First-principles data

* GaTi in I4$_{1}$/amd, tetragonal: PBEsol average volume per atom 16 A^3/atom
* Ga$_{5}$NPAs$_{3}$ in Imm2, orthorhombic: HSE06 computed bandgap energy 0.8 eV
* Ni$_{4}$PtLa$_{2}$Sb$_{3}$ in C222, orthorhombic, Cd incorporated on the Sb sublattice (5-fold site), 1 in 9: SOGGA (remark: doubtful: it includes the strain energy of another functional's geometry) substitution energy E$_{sub}$ 2.0 eV
* Ga$_{3}$RhSr in I4mm, tetragonal, neutral Rh-site vacancy, 25-atom cell: HSE06 density of states within about 0.4 eV of the Fermi energy 0.422 states/eV per atom
* α-SnO in P4/nmm, tetragonal, Fe incorporated on the Sn sublattice, 1 in 16: r²SCAN+rVV10 lattice parameter along the a axis 3.789 Å, c lattice constant 4.752 Å, average bond length at the dopant site (4 nearest neighbors) 1.989 Å, ΔV$_{atom}$/V$_{atom}$ -0.359 %
* BaRh2In, (10-10) film, about 12 Å thick (on the ordered crystal's own axes): HSE06 computed bandgap energy 0.0 eV
* Rh$_{4}$MnHf$_{5}$(101) in P4/mmm, tetragonal, 9.4 Å film: r²SCAN+rVV10 computed bandgap energy 0.0 eV
* Al$_{5}$Ga$_{2}$Sb$_{7}$ in R3m, rhombohedral, neutral Al-site vacancy (site 4 of 5), 42-atom cell: r2SCAN mean radial shift ⟨Δr⟩ of the defect's first neighbours (negative if inward) -0.260 Å, displacement d$_{max}$ of the most displaced host atom 0.285 Å